Simulation summary

When ZnCoTe$_{3}$O$_{8}$ [C2] is calculated with r2SCAN+U, the electrons per atom (filled shells, Te 5p) is 1.9, the band centre from the valence band top (filled shells, Te 5p) is -4.59 eV, the electrons per atom (filled shells, O 2p) is 5.1 and the band centre from the valence band top (filled shells, O 2p) is -3.27 eV.

When BiNpBr$_{6}$ [C2/m] is calculated with r2SCAN+rVV10, the electrons per atom (filled shells, Bi 6s) is 2.0, the band centre from the valence band top (filled shells, Bi 6s) is -10.90 eV, the electrons per atom (filled shells, Bi 6p) is 2.0, the electrons per atom (filled shells, Np 6d) is 1.7, the electrons per atom (filled shells, Np 5f) is 4.2 and the band centre from the valence band top (filled shells, Np 5f) is -0.33 eV.

When Ni6S5 [Cmc21] is calculated with DFT (r2SCAN), the electrons per atom (filled shells, Ni 3d) is 8.7, the band centre from the Fermi level (filled shells, Ni 3d) is -2.31 eV, the electrons per atom (filled shells, S 3p) is 4.6 and the band centre from the Fermi level (filled shells, S 3p) is -4.99 eV.

When Tl2Ra2Ca3Cu4O12 [I4/mmm] is calculated with r2SCAN+U, the electrons per atom (filled shells, O 2p) is 5.1 and the band centre from the valence band top (filled shells, O 2p) is -2.97 eV.

When Y3GeO5(OH)3 [P21/m] is calculated with DFT (r2SCAN), the electrons per atom (filled shells, O 2p) is 5.0, the band centre from the valence band top (filled shells, O 2p) is -2.00 eV, the electrons per atom (filled shells, H 1s) is 0.3 and the band centre from the valence band top (filled shells, H 1s) is -5.33 eV.

When Na$_{2}$Ce(CO$_{3}$)(PO$_{4}$) [P2$_{1}$/m] is calculated with r2SCAN+U, the electrons per atom (filled shells, P 3p) is 1.0, the band centre from the valence band top (filled shells, P 3p) is -7.28 eV, the electrons per atom (filled shells, O 2p) is 4.9 and the band centre from the valence band top (filled shells, O 2p) is -4.82 eV.

We ran r2SCAN+rVV10 on InBr$_{2}$Cl [Cm] and found that its electrons per atom (filled shells, In 5s) is 0.9, its band centre from the valence band top (filled shells, In 5s) is -5.55 eV, its electrons per atom (filled shells, In 5p) is 1.5, its electrons per atom (filled shells, Br 4p) is 5.3, its band centre from the valence band top (filled shells, Br 4p) is -1.24 eV and its electrons per atom (filled shells, Cl 3p) is 5.4.

We ran r2SCAN+U on orthorhombic erbium chromite and found that its electrons per atom (filled shells, Er 5d) is 1.2, its band centre from the valence band top (filled shells, Er 5d) is -3.87 eV, its electrons per atom (filled shells, Cr 3d) is 4.1, its band centre from the valence band top (filled shells, Cr 3d) is -2.29 eV, its electrons per atom (filled shells, O 2p) is 5.0 and its band centre from the valence band top (filled shells, O 2p) is -3.32 eV.

We ran DFT (r2SCAN) on RhPt$_{6}$Sb [P4/mmm] and found that its electrons per atom (filled shells, Rh 4d) is 8.1, its band centre from the Fermi level (filled shells, Rh 4d) is -2.71 eV, its electrons per atom (filled shells, Pt 5d) is 9.0, its band centre from the Fermi level (filled shells, Pt 5d) is -3.49 eV, its electrons per atom (filled shells, Sb 5s) is 1.6 and its band centre from the Fermi level (filled shells, Sb 5s) is -10.52 eV.

We ran r2SCAN+rVV10 on Cs$_{12}$NbIn$_{6}$As$_{9}$ [P$\bar{1}$] and found that its electrons per atom (filled shells, In 5p) is 1.9, its electrons per atom (filled shells, As 4s) is 1.7, its band centre from the valence band top (filled shells, As 4s) is -10.10 eV, its electrons per atom (filled shells, As 4p) is 4.1 and its band centre from the valence band top (filled shells, As 4p) is -1.89 eV.

We ran DFT (r2SCAN) on BaIrGe2 [Cmcm] and found that its electrons per atom (filled shells, Ge 4p) is 3.0 and its band centre from the Fermi level (filled shells, Ge 4p) is -2.87 eV.

When ZnAuO$_{2}$ [R$\bar{3}$m] is calculated with DFT (r2SCAN), the electrons per atom (filled shells, Zn 3d) is 9.9, the band centre from the Fermi level (filled shells, Zn 3d) is -4.97 eV, the electrons per atom (filled shells, Au 5d) is 9.2, the band centre from the Fermi level (filled shells, Au 5d) is -3.91 eV, the electrons per atom (filled shells, O 2p) is 5.1 and the band centre from the Fermi level (filled shells, O 2p) is -3.46 eV.

We ran DFT (r2SCAN) on PbBi$_{2}$O$_{6}$ [P4$_{2}$/mnm] and found that its electrons per atom (filled shells, Bi 6p) is 1.2, its band centre from the Fermi level (filled shells, Bi 6p) is -4.92 eV, its electrons per atom (filled shells, O 2p) is 4.9 and its band centre from the Fermi level (filled shells, O 2p) is -3.41 eV.

We ran DFT (r2SCAN) on Rb3BiSb2O6 [P-3m1] and found that its electrons per atom (filled shells, Rb 4p) is 6.0, its band centre from the valence band top (filled shells, Rb 4p) is -10.48 eV, its electrons per atom (filled shells, Bi 6s) is 1.8, its band centre from the valence band top (filled shells, Bi 6s) is -8.64 eV, its electrons per atom (filled shells, Bi 6p) is 1.2 and its band centre from the valence band top (filled shells, Bi 6p) is -4.72 eV.

We ran r2SCAN+rVV10 on RbAgMnTe$_{2}$ [Cmme] and found that its electrons per atom (filled shells, Te 5s) is 1.8, its band centre from the valence band top (filled shells, Te 5s) is -10.55 eV, its electrons per atom (filled shells, Te 5p) is 5.0 and its band centre from the valence band top (filled shells, Te 5p) is -1.95 eV.

When MoPt2-type CrNi$_{2}$ is calculated with DFT (r2SCAN), the electrons per atom (filled shells, Cr 3d) is 5.1, the band centre from the Fermi level (filled shells, Cr 3d) is -2.33 eV, the electrons per atom (filled shells, Ni 3d) is 8.8 and the band centre from the Fermi level (filled shells, Ni 3d) is -2.11 eV.

When Ca2ZnGa3 [Fmmm] is calculated with DFT (r2SCAN), the electrons per atom (filled shells, Zn 3d) is 10, the band centre from the Fermi level (filled shells, Zn 3d) is -7.52 eV, the electrons per atom (filled shells, Ga 4s) is 1.3, the band centre from the Fermi level (filled shells, Ga 4s) is -6.57 eV, the electrons per atom (filled shells, Ga 4p) is 2.9 and the band centre from the Fermi level (filled shells, Ga 4p) is -2.39 eV.

We ran DFT (r2SCAN) on BaPt$_{2}$As$_{2}$ [C2/m] and found that its electrons per atom (filled shells, As 4p) is 3.8 and its band centre from the Fermi level (filled shells, As 4p) is -3.66 eV.

We ran DFT (r2SCAN) on Au5InSi [P4/mmm] and found that its electrons per atom (filled shells, Si 3p) is 3.1 and its band centre from the Fermi level (filled shells, Si 3p) is -4.90 eV.

When Ta$_{3}$V$_{2}$W$_{4}$ [P$\bar{3}$m1] is calculated with DFT (r2SCAN), the electrons per atom (filled shells, Ta 5d) is 4.1, the band centre from the Fermi level (filled shells, Ta 5d) is -2.13 eV, the electrons per atom (filled shells, V 3d) is 3.8, the band centre from the Fermi level (filled shells, V 3d) is -1.47 eV, the electrons per atom (filled shells, W 5d) is 5.0 and the band centre from the Fermi level (filled shells, W 5d) is -2.11 eV.

When C3H8CaNO7P [P21] is calculated with r2SCAN+rVV10, the electrons per atom (filled shells, C 2p) is 2.4, the band centre from the valence band top (filled shells, C 2p) is -5.31 eV, the electrons per atom (filled shells, P 3p) is 1.1, the band centre from the valence band top (filled shells, P 3p) is -4.47 eV, the electrons per atom (filled shells, O 2p) is 5.0 and the band centre from the valence band top (filled shells, O 2p) is -2.61 eV.

We ran DFT (r2SCAN) on RbOH·H2O [Cmc21] and found that its electrons per atom (filled shells, Rb 4p) is 6.0, its band centre from the valence band top (filled shells, Rb 4p) is -8.80 eV, its electrons per atom (filled shells, O 2p) is 5.1, its band centre from the valence band top (filled shells, O 2p) is -2.05 eV, its electrons per atom (filled shells, H 1s) is 0.4 and its band centre from the valence band top (filled shells, H 1s) is -5.61 eV.

We ran r2SCAN+rVV10 on InSb$_{3}$S$_{6}$ [Cmc2$_{1}$] and found that its electrons per atom (filled shells, In 5s) is 1.0, its band centre from the valence band top (filled shells, In 5s) is -6.59 eV, its electrons per atom (filled shells, In 5p) is 1.5, its electrons per atom (filled shells, Sb 5s) is 1.9, its band centre from the valence band top (filled shells, Sb 5s) is -7.88 eV and its electrons per atom (filled shells, Sb 5p) is 2.3.

We ran r2SCAN+U on lithium manganese phosphate (LiMnPO$_{4}$) [Cmcm] and found that its electrons per atom (filled shells, Mn 3d) is 5.2, its band centre from the valence band top (filled shells, Mn 3d) is -2.17 eV, its electrons per atom (filled shells, P 3p) is 1.1, its band centre from the valence band top (filled shells, P 3p) is -6.31 eV, its electrons per atom (filled shells, O 2p) is 5.1 and its band centre from the valence band top (filled shells, O 2p) is -4.06 eV.